| Compound | System | Method | Remark | Stable charge with the Fermi level at the VBM of amorphous HfO2 [e] | Stable charge with the Fermi level at the CBM of amorphous HfO2 [e] |
|---|---|---|---|---|---|
| near-interfacial H_i defect in an a-HfO<sub>2</sub>/a-SiO<sub>2</sub> stack | within amorphous SiO<sub>2</sub>, 3.4 Å off interface 1, attached to 1 O in charge state q = +1, to 1 Si in charge state q = -1 | HSE06 hybrid DFT | one site in one model; shallow levels aren't counted | 1 | -1 |
| near-interfacial O_i defect in an a-HfO<sub>2</sub>/a-Al<sub>2</sub>O<sub>3</sub> stack | 1.8 Å from interface 1 in a-HfO<sub>2</sub>, coordinated by 2 Al and 1 O in the +2 charge state and by 4 Al in the -2 charge state | TASK | one site in one model; shallow levels aren't counted; the defect moves or rebonds away from this site; its depth differs with its charge | 1 | -2 |